First-principles data

DFT (PBEsol) predicts that Cs2Pb2Br3Cl3 (R-3m) (2 + 2 superlattice) has a formation enthalpy of -1.48 eV atom⁻¹.